| Compound | System | Method | Remark | Result |
|---|---|---|---|---|
| delta-WN | substitutional yttrium impurity at the tungsten site, 1-in-18 replacement | r2SCAN | doubtful: the cells may differ in a second way, such as a distortion that only some of them made, so their differences needn't come from the stated change | unit-cell parameter c 2.930 Å; volumetric strain based on volume per atom 2.495 % |
| Zn$_{2}$SiO$_{4}$-II | substitutional hydrogen impurity at the oxygen site, 1-in-16 replacement | r2SCAN | - | unit-cell parameter c 6.648 Å; ⟨d$_{NN}$⟩ at the dopant site 1.511 Å; volumetric strain based on volume per atom 0.687 % |